Simulation summary

At the HSE level, a nearest-neighbor O(C)–S(C) pair in diamond (C) (charge +1, spin 1/2, about Cs symmetry, nucleus: C with 3 C at 1.48 to 1.50 Å, with the most spin) shows a principal ¹³C hyperfine value (smallest in size) of 97.8 MHz, a principal ¹³C hyperfine value (middle in size) of 98.3 MHz, a principal ¹³C hyperfine value (largest in size) of 329 MHz and a core-polarization part of the isotropic ¹³C hyperfine coupling of -91.8 MHz.
At the HSE level, a nearest-neighbor Al(Si)–Mg(Si) pair in 4H-SiC (4H polytype, charge -1, spin 1, on the hexagonal site of Si and the quasi-cubic site of Si, about Cs symmetry, nucleus: C with 2 Si at 1.82 to 1.83 Å, 1 Al at 1.96 Å and 1 Mg at 2.13 Å, with the most spin) shows a principal ¹³C hyperfine value (smallest in size) of -3.57 MHz, a principal ¹³C hyperfine value (middle in size) of -6.52 MHz, a principal ¹³C hyperfine value (largest in size) of 73.8 MHz and a core-polarization part of the isotropic ¹³C hyperfine coupling of -31.5 MHz.